Crystal & Space group & System & Theory & Remark & Result \\
\hline
K2TlInCl8 & I-4 & - & DD-r2SCANH & - & calculated band gap 5.90 eV \\
GeSi$_{11}$ & P3m1, #156 & - & TPSS & doubtful: it includes the strain energy of another functional's geometry & formation enthalpy 0.02 eV/atom \\
InLiSSe & I2$_1$2$_1$2$_1$, #24 & +3% strain along the [100] axis, no transverse cell relaxation & GGA-PBEsol & - & lowest optical-branch frequency at the BZ center (negative for an imaginary mode) 72.88 cm^-1; direction-averaged optical dielectric constant 5.568; long-wavelength index of refraction (isotropic average) 2.360 \\
AlCu$_2$AgO$_4$ & I$\bar{4}$2m, #121 & - & GGA-PBEsol & - & near-Fermi-level density of states (DOS, window half-width ≈ 0.2 eV) 0.320 states/eV per atom; near-E$_F$ spin polarization -30.79 %; Voigt–Reuss–Hill shear modulus 27.08 GPa; VRH Young's modulus 75.87 GPa; elastic tensor component C$_{11}$ 228.2 GPa; elastic tensor component C$_{12}$ 169.7 GPa \\
CoIn$_4$ & I4/mmm, #139 & - & GGA-PBEsol & without LO-TO splitting & maximum zone-center phonon frequency (no LO-TO splitting) 185 cm^-1 \\
RuNb$_2$ & P4/mmm, #123 & - & GGA-PBEsol & - & near-Fermi-level density of states (DOS, window half-width ≈ 0.2 eV) 0.899 states/eV per atom \\
GaIn$_2$NaCl$_4$ & P2/m, #10 & - & MACE-MPA-0 (machine-learned potential) & - & compression modulus 18 GPa \\
CdPb$_4$Te$_3$Se$_2$ & C2/m, #12 & - & r²SCAN & - & formation enthalpy -0.54 eV/atom \\